Calculated properties

Ba2LaMg (P4mm) was studied in DFT (r2SCAN), where its unscreened Drude plasma energy equals 1.74 eV, its smallest eigenvalue of the unscreened plasma frequency tensor equals 0.99 eV, its energy of the lowest plasmon mode equals 8.33 eV, its −ε′/ε″ (633 nm) equals 0.42, its fraction of incident sunlight absorbed by an opaque specimen equals 42 % and its luminous transmittance of a 10 nm thick film equals 38 %.
Within DFT (r2SCAN), Sc5NS4 (I4/m) is found to have an ε″ (interband, 3 eV) of 1.6 and an ε″ (interband, 5 eV) of 6.7.
Within DFT (r2SCAN), Mg₂CuSi₂ (C2/m) is found to have a heat of formation of -0.12 eV/atom.
Within r2SCAN+rVV10, Rb₄OTe (Cmcm) is found to have a m_h* along c of 4.2 m_e, a hole effective mass along [100] of 15 m_e and a hole effective mass along b of 32 m_e.
ScIn₂ (I4₁/amd) was studied in DFT (r2SCAN), where its heat of formation equals -0.46 eV/atom.
Within DFT (r2SCAN), Hf₂ZrV₉ (R3̄m) is found to have a principal component of the electric field gradient at the hafnium site of 10.8 ×10²¹ V/m², a quadrupole asymmetry parameter for hafnium of 0.02, an absolute value of the nuclear quadrupole coupling constant of hafnium of 881 MHz, a highest zero-field quadrupole resonance frequency of the Hf nuclei of 189 MHz, a principal component of the electric field gradient at the zirconium site of 7.75 ×10²¹ V/m² and a quadrupole asymmetry parameter for zirconium of 0.10.
Within r2SCAN+rVV10, BaAs2 (P21/c) is found to have an effective mass of electrons of 0.44 m_e.
Within hybrid DFT (HSE06), FrYCdS₃ (Cmcm) is found to have a calculated band-gap energy of 3.67 eV.
Within DFT (r2SCAN), Ca3Al2Si4 (C2/m) is found to have an occupation n_3p per Al atom of 2.2, an E_F-referenced center of mass of the occupied Al 3p partial DOS of -4.56 eV, an occupation n_3p per Si atom of 3.5 and an E_F-referenced center of mass of the occupied Si 3p partial DOS of -2.89 eV.
Sc₅IrAu₂ (Pbam) was studied in DFT (r2SCAN), where its λ at the reflectance dip equals 440 nm and its minimum reflectance of the dip equals 39 %.
Within DFT (r2SCAN), LuAu2 (I4/mmm) is found to have an electronic density of states N(E_F) with SO coupling of 0.32 per eV per atom.
Within hybrid DFT (HSE06), C₇H₇ClN₂S (P1̄) is found to have a calculated band-gap energy of 4.40 eV.